DFT-r2SCAN predicts that orthorhombic Ca1 Pd1 Rh1 in Imma has a 11 component of the elastic stiffness tensor in Voigt notation of 197 GPa, a 12 component of the elastic stiffness tensor in Voigt notation of 82.4 GPa, a 13 component of the elastic stiffness tensor in Voigt notation of 111 GPa, a 22 component of the elastic stiffness tensor in Voigt notation of 180 GPa, a 23 component of the elastic stiffness tensor in Voigt notation of 80.4 GPa and a 33 component of the elastic stiffness tensor in Voigt notation of 161 GPa.